Computed values

- gaseous InMe2(NH3), name: amminedimethylindium: binary-encounter-Bethe (BEB) theory on Hartree-Fock orbitals with an ωB97M-V threshold (remark: not checked against measurements) electron-impact ionisation rate coefficient for Maxwellian electrons at kT = 2 eV 1.6e-15 m³/s, electron-impact ionisation rate coefficient for Maxwellian electrons at kT = 3 eV 6.8e-15 m³/s, electron-impact ionisation rate coefficient for Maxwellian electrons at kT = 5 eV 2.9e-14 m³/s, electron-impact ionisation rate coefficient for Maxwellian electrons at kT = 10 eV 1.1e-13 m³/s
- low-density amorphous structure of InGaZnO4 at 5.53 grams per cubic centimetre, In atom (bonded to 4 O and 1 H; to 5 O without the defect; 2.45 Å from the defect) at an O vacancy holding two H (charge 0; as two H on metals; the missing O was bonded to 4 In; nearest metals In at 2.1 Å, In at 2.3 Å, In at 2.3 Å, In at 2.5 Å and Zn at 3.5 Å): DFT-r2SCAN (remark: such values missed their lab check, which had only other elements; a learned potential made the glass; the structure isn't a minimum in HSE06; the sign means little, as η is near 1) ¹¹⁵In NMR quadrupolar coupling parameter C_Q -215 MHz, η (EFG) 0.92
- amorphous SiO2 with 4.1 OH per nm², reaction O-H* + AlCl3 → O-AlCl2* + HCl (first ligand exchange), 1.45 nm² cell: transition-state theory on ωB97M-V//r2SCAN+rVV10 with a CCSD(T) cluster correction (remark: r2SCAN+rVV10 missed its lab check on barriers; a lower path may exist; one patch of a glass that a learned potential made; the products lie above the transition state) log10 k (s⁻¹) for barrier crossing from the adsorbed state, 100 °C 2.0, log10 k (s⁻¹) for barrier crossing from the adsorbed state, 200 °C 4.1, log10 k (s⁻¹) for barrier crossing from the adsorbed state, 300 °C 5.4, log10 k (s⁻¹) for barrier crossing from the adsorbed state, 400 °C 6.3
- hexagonal BN, Re_B center, in the growth that favours it most, with chemical potentials relative to the elements of 0 eV for Re and -1.77 eV for B: r2SCAN+rVV10 with HSE06 band edges (remark: not converged with the cell's size; an unsure finite-size correction; not checked against measurements) defect formation energy ΔHD,q (q = +3, EF = EV) 4.05 eV, defect formation energy ΔHD,q (q = +2, EF = EV) 3.06 eV, defect formation energy ΔHD,q (q = -3, EF = EV) 21.65 eV
- aqueous conversion of [Cu(C4H13N3)(H2O)]⁺ (roughly tetrahedral, singlet, ligand bound by 3 amine N) to [Cu(C4H13N3)(H2O)2]⁺ (seesaw, singlet, ligand bound by 2 amine N), balanced by liquid water; ligand, in any protonation state: diethylenetriamine: LC-ωPBE-D3(BJ)/SMD//B3LYP-D4 with no outer waters (remark: not checked against measurements) standard ΔG at 25 °C 23.0 kJ mol⁻¹
- the reaction N2H4* + O* → NH2NH* + OH* on Ru(10-15): optB88-vdW//rev-vdW-DF2 (remark: the same calculation in rev-vdW-DF2 missed its lab check; the barrier may be too low, as DFT didn't follow the whole path) activation barrier from reactants adsorbed at infinite separation 0.67 eV
- the gas-phase dissociation WO2Cl → WOCl + O: PBE0-D3(BJ)//ωB97X-D3(BJ) (remark: not checked against measurements) 0 K bond dissociation energy 6.93 eV
- Cu [Fm-3m, no. 225], N bound to a monovacancy, vacancies in equilibrium, under 1 bar each of NH3 and H2, if no compound forms: PBEsol on rescaled r2SCAN geometries (remark: not checked against measurements) base-10 logarithm of the solid solubility of nitrogen at 100 °C in atoms per matrix atom -47.0, base-10 logarithm of the solid solubility of nitrogen at 400 °C in atoms per matrix atom -25.1, base-10 logarithm of the solid solubility of nitrogen at 800 °C in atoms per matrix atom -14.7
- SiHCl adsorbate on the silicon-terminated (112) face of tetragonal-phase MoSi2: rev-vdW-DF2 net Bader charge of the adsorbate 0.01 e, adsorbate-induced work function change, one adsorbate per 1.24 nm² 0.24 eV, highest harmonic vibrational frequency of the adsorbate 2120 1/cm
- an O vacancy in a stack of amorphous Al2O3 between W(110) electrodes with 6.2 more O per nm², 1.3 Å from the electrode's outer plane at interface 1, at a site bonded to 1 Al + 3 W, 8.8×10¹³ per cm²: DFT-PBEsol (remark: one site in one model; includes a wider rearrangement of the stack; not checked against measurements) formation energy with EF at the electrode Fermi level, relative to O2 molecules 4.14 eV, scavenging energy for moving this site's O to an interstitial site inside the electrode (negative = favourable) 4.30 eV, energy to move O from this site to the nearer interface (negative if favorable) -0.23 eV
- gas-phase ligand exchange Ru(C2H5)Cp(CO)2 + AlH3 → RuHCp(CO)2 + AlH2(C2H5): ωB97M-V//ωB97X-D3(BJ) Eckart tunneling correction factor for the highest transition state at 100 °C 1.1, Eckart tunneling correction factor for the highest transition state at 200 °C 1.1, Eckart tunneling correction factor for the highest transition state at 300 °C 1.1, Eckart tunneling correction factor for the highest transition state at 400 °C 1
- bare C54-TiSi2(001), Ru atom (bonded to 6 C, and to 2 Si and 2 Ti of the surface) of intact adsorbed RuCp2, coverage 0.64 per nm²: PBEsol ΔSCF on r2SCAN+rVV10 geometries (remark: its lab check passed, but had no case like this; the thin slab distorts; the surface is metastable, as it has a lower form; partly dissociated, with a bond stretched by over 18%; its calibration, in a metal, may not carry over; less sure for a transition metal in a compound) Ru 3d5/2 binding energy (referenced to the Fermi level, calibrated to one measured line) 280.04 eV
- Ta(HF)N on N-terminated ε-TaN(10-11): rev-vdW-DF2 (remark: this method missed its lab check; some starts fell apart, so it may be short-lived) energy of formation from Ta(s), HF(g), NH3(g) and H2(g) -0.18 eV
- monoclinic HfO2 [P21/c], Be on Hf's site, net spin 0 μB at charge 0 and 1 μB at charge -1, in a metastable form at charge 0: DFT-HSE06 (remark: it has rearranged away from the named sites; the same atoms are lower as another defect; one charge is never the lowest (negative U); from an extrapolated curve; such values missed their lab check) reorganisation energy λ for q = 0, starting at the q = -1 equilibrium geometry 2.36 eV, S (q = 0, from the q = -1 geometry) 46, reorganisation energy λ for q = -1, starting at the q = 0 equilibrium geometry 4.42 eV, S (q = -1, from the q = 0 geometry) 130
- ZrAl3-type Pd3Tl [I4/mmm, no. 139], r2SCAN structure: LAK + Boltzmann transport with a constant relaxation time (remark: the same calculation in r2SCAN missed its lab check on Hall coefficients for a constant mean free path) weak-field ordinary Hall coefficient at 295 K with the magnetic field along the a axis 9.54 ×10⁻¹⁰ m³/C, ordinary part of the weak-field Hall coefficient at 295 K for H//c (RH < 0 if electron-like) -1.63 ×10⁻¹⁰ m³/C, orientation-averaged normal Hall coefficient at 295 K (low field, negative for n-type conduction) 5.82 ×10⁻¹⁰ m³/C
- beta-Si3N4 [P63/m], Mg on Si's site next to interstitial H, charge -1, C1 symmetry, local vibrational mode: the highest of 3 found about its light atoms, mainly a stretch of N-H: RPBE at r2SCAN's lattice (remark: further local modes may be missing; rough, as the stretch pulls hard on its neighbours) harmonic vibrational wavenumber 2868 1/cm